Compound & System & Method & Remark & Hf 4f7/2 BE (vs. E_vac of the adsorbate-free surface, one-point calibration to experiment) [eV] \\
\hline
hydroxylated monoclinic HfO2(-111), with 2.3 terminal OH and 2.3 bridging OH per nm² & surface Hf atom (bonded to 7 O and H; 2.0 Å below the adsorbate-free surface's top heavy atom) beside intact adsorbed SiH3(NEt2), coverage 0.76 per nm² & HSE06 ΔSCF on r²SCAN+rVV10 geometries & its lab check passed, but had no case like this; its calibration, in a metal, may not carry over; less sure for a transition metal in a compound & 21.39 \\